wurtzite gallium nitride, Fe(Ga)-O(N), charge 0, spin 2, about Cs symmetry, nucleus: Ga with 4 N at 1.91 to 1.97 Å, 3.18 Å from the atom with the most spin, mean of 2 alike / DD-PBE0 on HSE06 geometries (remark: the isotropic part lacks core polarization) / ⁶⁹Ga isotropic hyperfine coupling 5.67 MHz / anisotropic part (A∥ − a_iso)/2 of the ⁶⁹Ga hyperfine interaction 0.65 MHz